Simulation summary

the S interstitial embedded within the layer of free-standing monolayer GaS was studied in rev-vdW-DF2 (remark: its spin or shape changed in this method; such values missed their lab check), where its (0/-) CTL above the VBM equals 2.70 eV, its (0/-) CTL below the CBM equals -0.27 eV, its (0/-1) transition level referenced to vacuum equals -3.75 eV, its (2+/0) CTL above the VBM equals -0.47 eV, its (2+/0) CTL below the CBM equals 2.90 eV and its (+2/0) transition level referenced to vacuum equals -6.92 eV.
Within G0W0@r²SCAN + r²SCAN relaxation energies, Nᵢ in tetragonal PbTiO₃ (P4mm, #99) (remark: a lower state may be missing; the host's gap is unsure; not converged with the cell's size; not checked against measurements) is found to have a (0/-) CTL above the VBM of 1.72 eV.
Within DFT-HSE06, Bᵢ in ferroelectric orthorhombic ZrO₂ (remark: a lower state may be missing; the host's gap may be too narrow; this method missed its lab check) is found to have a (3+/-) CTL above the VBM of 4.18 eV and a (3+/-) CTL below the CBM of 1.35 eV.
Mo_Al in 2H-AlN was studied in DD-RSH-CAM (remark: less sure for a partly filled d or f shell), where its (0/-) CTL above the VBM equals 4.86 eV, its (0/-) CTL below the CBM equals 1.53 eV, its (-/2-) CTL above the VBM equals 5.69 eV and its (-/2-) CTL below the CBM equals 0.71 eV.
Sb_Al in CuAu-I GaAlAs₂ (alloy with an ordered atomic arrangement) was studied in DFT-HSE06, where its (2+/+) CTL above the VBM equals 0.93 eV, its (2+/+) CTL below the CBM equals 0.91 eV, its (+/0) CTL above the VBM equals 1.33 eV and its (+/0) CTL below the CBM equals 0.52 eV.
Irᵢ in alpha-quartz SiO₂ (P3₂21, #154) (total magnetic moment 2 μB for q = +1 and 1 μB for q = 0, metastable configuration at q = +1) was studied in DFT-HSE06, where its (+/0) CTL above the VBM equals 4.02 eV and its (+/0) CTL below the CBM equals 3.80 eV.
Niᵢ in 3R-MoS₂ was studied in DD-RSH-CAM (remark: a lower state may be missing; less sure for a partly filled d or f shell; a charge may not be stable; this method missed its lab check), where its (2+/+) CTL above the VBM equals 0.89 eV, its (2+/+) CTL below the CBM equals 0.49 eV, its (+/0) CTL above the VBM equals 1.08 eV and its (+/0) CTL below the CBM equals 0.30 eV.
Vac_Ti in anatase TiO₂ (minimum-energy configuration at every charge state) was studied in DD-r²SCAN (remark: a doubtful state; not checked against measurements), where its (0/4-) CTL above the VBM equals 1.95 eV, its pressure coefficient of ε(0/-4) − EV equals -5 meV/GPa and its rate of change with pressure of EC − ET for the (0/-4) level equals 4 meV/GPa.
In experiments on InP (F-43m), the defect level above the valence band is 0.56 eV (for Cr, donor, isolated substitutional, temperature-dependent Hall), the defect level above the valence band is 0.56 eV (for Cr, donor, Cr4+/Cr3+, temperature-dependent Hall effect), the defect level above the valence band is 0.96 eV (for Cr, deep acceptor) and the defect level below the conduction band is 0.39 eV (for Cr, acceptor, substitutional, temperature-dependent resistivity). Cr_In in zinc-blende InP was studied in r²SCAN+rVV10 with HSE06 band edges (remark: less sure for a partly filled d or f shell; this method missed its lab check), where its (+/0) CTL above the VBM equals 0.50 eV, its (+/0) CTL below the CBM equals 0.92 eV, its (0/-) CTL above the VBM equals 1.03 eV and its (0/-) CTL below the CBM equals 0.38 eV.
Interstitial vanadium in zinc-blende SiGe (chemically ordered alloy, most stable configuration at every charge state) was studied in DFT-r2SCAN (remark: the spin is unsure; not checked against measurements), where its (2+/+) CTL above the VBM equals 0.26 eV, its pressure coefficient of ε(+2/+1) − EV equals -7 meV/GPa and its rate of change with pressure of EC − ET for the (+2/+1) level equals -11 meV/GPa.
S_Si in β-MoSi₂ (P6₂22, #180) was studied in r²SCAN with HSE06 band edges (remark: an unsure finite-size correction; a charge may not be stable; this method missed its lab check), where its (2+/+) CTL above the VBM equals 0.23 eV, its (2+/+) CTL below the CBM equals 0.31 eV, its (+/0) CTL above the VBM equals 0.23 eV, its (+/0) CTL below the CBM equals 0.30 eV, its (0/2-) CTL above the VBM equals 0.49 eV and its (0/2-) CTL below the CBM equals 0.05 eV.
Within r²SCAN with HSE06 band edges, In_Y in C-type Y₂O₃ (at the 8a Wyckoff position with 6 O nearest neighbours, average distance 2.28 Å) (remark: the host's gap may be too narrow) is found to have a (0/2-) CTL above the VBM of 4.81 eV and a (0/2-) CTL below the CBM of 0.84 eV.
In on Se's site in free-standing monolayer 2H-MoSe2 was studied in r²SCAN+rVV10 (remark: such values missed their lab check), where its (+/0) CTL above the VBM equals 0.36 eV, its (+/0) CTL below the CBM equals 1.21 eV, its (+1/0) transition level referenced to vacuum equals -5.22 eV, its (0/-) CTL above the VBM equals 1.25 eV, its (0/-) CTL below the CBM equals 0.32 eV and its (0/-1) transition level referenced to vacuum equals -4.33 eV.
Be_Hf in ferroelectric orthorhombic HfO₂ was studied in DFT-HSE06 (remark: the host's gap may be too narrow), where its (0/2-) CTL above the VBM equals 1.60 eV and its (0/2-) CTL below the CBM equals 4.48 eV.
In_C in C (Fd-3m, #227) was studied in DFT-HSE06 (remark: not converged with the cell's size; the host's gap may be too narrow; not checked against measurements), where its (+/0) CTL above the VBM equals 0.73 eV, its (+/0) CTL below the CBM equals 4.57 eV, its (0/-) CTL above the VBM equals 1.58 eV and its (0/-) CTL below the CBM equals 3.72 eV.
Within DD-r²SCAN, Nᵢ in 4H-SiC (P6₃mc, #186) (spin magnetic moments of 1 and 0 μB in charge states +2 and +1, respectively) is found to have a (2+/+) CTL above the VBM of 0.25 eV and a (2+/+) CTL below the CBM of 3.25 eV.
Measurements on Si (Fd-3m) find a defect level below the conduction band of 0.24 eV (for Ir, acceptor, substitutional, DLTS). Within G0W0@r²SCAN + r²SCAN relaxation energies, Ir on Si's site in diamond cubic Si (Fd-3m) (remark: not converged with the cell's size; spin-orbit coupling matters here, and is left out; less sure for a partly filled d or f shell; a charge may not be stable; not checked against measurements) is found to have a (0/-) CTL above the VBM of 1.15 eV.
Within HISS, Rh_Si in β-Si₃N₄ (P6₃/m, #176) (spin magnetic moments of 1 and 2 μB in charge states 0 and -1, respectively) (remark: this method missed its lab check) is found to have a (0/-) CTL above the VBM of 2.35 eV and a (0/-) CTL below the CBM of 4.27 eV.
Interstitial Ta in B-Nb2O5 (C2/c) was studied in DFT-HSE06 (remark: not converged with the cell's size; a lower state may be missing; spin-orbit coupling matters here, and is left out; less sure for a partly filled d or f shell; a charge may not be stable; the host's gap is unsure; the guest may have taken a host atom's site; this method missed its lab check), where its (2+/+) CTL above the VBM equals 3.62 eV and its (2+/+) CTL below the CBM equals 0.56 eV.
Au replacing one Pd atom in isolated 1L pentagonal PdS₂ was studied in dielectric-dependent range-separated hybrid r²SCAN (remark: such values missed their lab check), where its (+/0) CTL above the VBM equals 1.13 eV, its (+/0) CTL below the CBM equals 1.62 eV, its (+1/0) transition level referenced to vacuum equals -5.39 eV, its (0/-) CTL above the VBM equals 2.50 eV, its (0/-) CTL below the CBM equals 0.25 eV and its (0/-1) transition level referenced to vacuum equals -4.03 eV.
Within DD-RSH-CAM, Ruᵢ in ferroelectric LiNbO₃ (R3c, #161) (remark: a lower state may be missing; less sure for a partly filled d or f shell; the guest may have taken a host atom's site; this method missed its lab check) is found to have a (2+/+) CTL above the VBM of 5.00 eV, a (2+/+) CTL below the CBM of 1.30 eV, a (+/0) CTL above the VBM of 5.68 eV and a (+/0) CTL below the CBM of 0.61 eV.
Within r²SCAN+rVV10, W-site Fe in free-standing 2H-WSe₂ single layer (remark: such values missed their lab check) is found to have a (-/2-) CTL above the VBM of 2.01 eV, a (-/2-) CTL below the CBM of -0.31 eV and a (-1/-2) transition level referenced to vacuum of -3.34 eV.
Vac_In in InGaZnO₄ (P2/m, #10) (cation-ordered supercell, global-minimum configuration found per charge state) was studied in DD-r²SCAN (remark: not checked against measurements), where its (2-/3-) CTL above the VBM equals 2.15 eV, its pressure coefficient of ε(-2/-3) − EV equals -2 meV/GPa and its rate of change with pressure of EC − ET for the (-2/-3) level equals 25 meV/GPa.
Nᵢ in MgAl₂O₄ spinel was studied in G0W0@r²SCAN + r²SCAN relaxation energies (remark: a lower state may be missing; the host's gap may be too narrow; not converged with the cell's size; not checked against measurements), where its (0/-) CTL above the VBM equals 4.51 eV.